We ran r2SCAN on r2SCAN+rVV10 geometries on an unsupported 5-cation-layer ZrO2 (-111) slab cleaved from the monoclinic P21/c phase (44 Å² surface cell, 1 HF added to each of the top and bottom faces) (remark: not checked against measurements; sensitive to the arrangement of H) and found that its magnitude of the vacuum potential step across the slab is 0.00 eV.
We ran LDA on r2SCAN+rVV10 geometries on a vacuum-separated HfO2 (112) slab containing 8 cation planes and constructed from the tetragonal structure (space group P42/nmc) (H2O adsorbed on both surfaces at 1 per 36 Å² each, indexed to lattice parameters 3.6, 3.6 and 5.2 Å) (remark: not checked against measurements; it may have no barrier to the lower form; sensitive to the arrangement of H; only metastable) and found that its magnitude of the vacuum potential step across the slab is 0.19 eV.